According to HSE06+SOC, n-type carriers in trigonal LaScMoO₆ (P312, No. 149) has a thermopower at room temperature for a doping level of 1e+18 cm⁻³ of -639 uV/K, a thermopower at room temperature for a doping level of 1e+19 cm⁻³ of -442 uV/K, a thermopower at room temperature for a doping level of 1e+20 cm⁻³ of -252 uV/K and a thermopower at room temperature for a doping level of 1e+21 cm⁻³ of -108 uV/K.